Within DFT (r2SCAN), the (0 0 1) facet of copper(II) tantalate (P1̄) (11.9 Å film) (remark: not the ground state) is found to have a largest spin moment on one atom of 0.705 μB.

Within DFT (PBEsol), the (101̄1) facet of SnMn (P6/mmm) (10.6 Å film) is found to have a net moment of 1.19 μB/atom.

Within DFT (r2SCAN), Co at the Ir position (CoIr) (site 2 of 2) in IrTa (Pmma) (1 in 12) is found to have a density of states within about 0.4 eV of the Fermi level of 0.754 states/eV per atom.

Within DFT (r2SCAN), Ta at the Zr position (TaZr) in TiZrBa₂O₆ (P4mm) (1 in 4) is found to have a substitution energy of 1.88 eV.